First-principles data

With r2SCAN, we obtain for Sr₂MgMoN₄ (Pmmn) an energy above hull of 40 meV/atom, a cohesive energy of 4.80 eV/atom and a density of 4.52 g/cm³.